Computed values

r2SCAN+rVV10 predicts that ordered RbNaSe0.5S0.5 (P4mm, tetragonal) has a number of electrons in occupied 4p states per Rb atom of 6.0, an occupied Rb 4p band centre relative to the VBM of -10.73 eV, a number of electrons in occupied 4p states per Se atom of 5.4, an occupied Se 4p band centre relative to the VBM of -0.60 eV, a number of electrons in occupied 3p states per S atom of 5.4 and an occupied S 3p band centre relative to the VBM of -0.68 eV. r²SCAN predicts that Mg6AgGa (I4/mmm, tetragonal) has a density of states at the Fermi level of 0.33 per eV per atom. r²SCAN gives CoIr7 (Fm-3m) an interband contribution to ε2 at 3 eV of 17 and an interband contribution to ε2 at 5 eV of 8.4. r2SCAN+U predicts that CaTiF5 (P21/c) has a Js of 0.11 T. r²SCAN gives YHfAu4 (P4/mmm, tetragonal) a Bader volume averaged over Y sites of 13.9 Å^3, a Bader volume averaged over Hf sites of 13.2 Å^3 and a Bader volume averaged over Au sites of 22.5 Å^3. r2SCAN+rVV10 predicts that C19H12Cl2N2O4 (P-1, triclinic) has an atomic volume of 10.8 Å³ per atom. r²SCAN gives PdPtAu2 (R3m, rhombohedral) a nearest-neighbour spacing d(Au–Au) of 2.82 Å, a nearest-neighbour spacing d(Pd–Pd) of 2.82 Å and a nearest-neighbour spacing d(Pt–Pt) of 2.82 Å. r²SCAN predicts that ScPt2Al (Pmmm, orthorhombic) has a Vzz(Sc) of 2.94 ×10²¹ V/m², a Sc-site field-gradient asymmetry parameter of 0.80, a magnitude of CQ(Sc) of 15.6 MHz, a frequency of the uppermost Sc NQR line of 3.12 MHz, a Vzz(Al) of -0.15 ×10²¹ V/m² and an Al-site field-gradient asymmetry parameter of 0.79.